Calculated properties

* MnFe2Co in P-6m2: SevenNet-l3i5 (machine-learned potential) C44 79.87 GPa, Poisson's ratio ν_H in the Hill approximation 0.127, longitudinal sound velocity v_l (polycrystalline) 5.315 km/s, polycrystalline transverse sound velocity 3.475 km/s, Debye temperature from elastic constants 506.8 K
* PdBaSbO6 in P312, Pd(i)[0] center, 27 atoms per supercell, pure elements as reference: DFT (r2SCAN) E_form -2.60 eV
* Bi2Se2Te, S substituting for Se (3-fold site) in a sheet, 7.14% S: hybrid DFT (HSE06) computed largest gap near E_F 1.401 eV, computed E_LUMO − E_HOMO 1.401 eV
* AlY3Se2, thin (001)-oriented layer, film thickness ~13 Å, plane indexed on the ordered lattice, Sc replacing the outermost Y atoms: optPBE-vdW electronic DOS in a window of about ±0.2 eV centered on the Fermi energy 0.280 states/eV per atom
* LaInOSe2 in Aem2, (110) surface, 7.9 Å film: HISS ionization potential (IP) 6.24 eV
* Pb3SnSe4 in Pmn21, neutral Pb-on-Se antisite (site 3 of 3), 32-atom cell, from the pure elements: MACE-MPA-0 (machine-learned potential) E_form 2.25 eV
* Al3InN3P in Pm, V(Al)[0] center (site 1 of 3), 32 atoms per supercell, pure elements as reference: r²SCAN+D3(BJ) E_form 6.52 eV
* TaZrHfS6 in P312: HSE06+D3(BJ) (remark: doubtful: it includes the strain energy of another functional's geometry) formation energy from the elements -1.61 eV atom⁻¹